Calculated properties

Formula, Space group, System, Theory, Remark, Result
C₃N₂Zr₈, "C2/m, no. 12", Se interstitial (Seᵢ), r2SCAN, -, binding energy for single-Se insertion 1.52 eV; relaxation volume Ω_rel of an interstitial selenium atom 17.3 Å3; change in total magnetization of the cell upon insertion of one Se atom 0.00 μ_B
C₄OZr₈, "P-4m2, no. 115", Se interstitial (Seᵢ), r2SCAN, -, binding energy for single-Se insertion 1.57 eV; relaxation volume Ω_rel of an interstitial selenium atom 15.0 Å3; change in total magnetization of the cell upon insertion of one Se atom 0.00 μ_B
Be₃Nb₂Si, "Fmmm, no. 69", Se interstitial (Seᵢ), r2SCAN, -, binding energy for single-Se insertion -3.75 eV; relaxation volume Ω_rel of an interstitial selenium atom 21.6 Å3; change in total magnetization of the cell upon insertion of one Se atom 0.00 μ_B
Ta2Al4C5, R-3m, interstitial Se, r2SCAN, -, binding energy for single-Se insertion -6.75 eV; relaxation volume Ω_rel of an interstitial selenium atom 22.7 Å3; change in total magnetization of the cell upon insertion of one Se atom 0.00 μ_B
Al₂C₃Ti₅ MAX phase, -, Se interstitial (Seᵢ), r2SCAN, "with one Al atom pushed out of its site, with the framework broken", binding energy for single-Se insertion 0.04 eV